Simulation summary

Within DFT (LDA), wurtzite SiGe is found to have an energy relative to the Cm structure of 14.56 meV/atom.
3C-SiC [F-43m] was studied in Tersoff (force field), where its energy relative to the Cm structure equals -487.9 meV/atom.